Calculated properties

a free-standing (001) film of 6 cation layers cut from polar orthorhombic (Pca21) HfO2, polar axis c, with 2 NH3 taken up on each face per 26 Å² cell, faces named by its polarization as cut
functional: r2SCAN on r2SCAN+rVV10 geometries
remark: not checked against measurements
energy of the uncleaved crystal above the bulk monoclinic phase (space group P21/c): 61.7 meV per cation

a free-standing (101) film of 8 cation layers cut from polar orthorhombic (Pca21) ZrO2, polar axis c, with 3 H2O taken up on each face per 37 Å² cell
functional: PBEsol on r2SCAN+rVV10 geometries
remark: not checked against measurements
energy of the uncleaved crystal above the bulk monoclinic phase (space group P21/c): 52.3 meV per cation

T-phase (P42/nmc) Hf0.5Zr0.5O2 (112) film with 10 layers of metal ions and vacuum on both sides, bare slab with cations ordered in alternating Hf and Zr planes, Miller indices for a 3.6 × 3.6 × 5.2 Å cell
functional: r2SCAN on r2SCAN+rVV10 geometries
remark: not checked against measurements
energy of the uncleaved crystal above the bulk monoclinic phase (space group P21/c): 114.1 meV per cation